HSE06 run on Ge dangling bond (backed by two Si and one Ge) with B in place of the Ge near the interface of SiO2 on relaxed Si0.5Ge0.5(001), 0.9 Å into the Si0.5Ge0.5 from interface 1 (remark: one site in one model; this method missed its lab check) finished: transition level above valence band of Si0.5Ge0.5 (0/-1) = 0.53 eV
HISS run on missing silicon atom near the interface of pseudomorphic Si0.5Ge0.5 on Si(001), 7.5 Å into the Si from interface 1, at a site bonded to 4 Si (remark: one site in one model; one charge is only metastable; the same calculation in HSE06 missed its lab check) finished: transition level above valence band of Si0.5Ge0.5 (+2/+1) = -0.34 eV, transition level above valence band of Si0.5Ge0.5 (+1/0) = -0.07 eV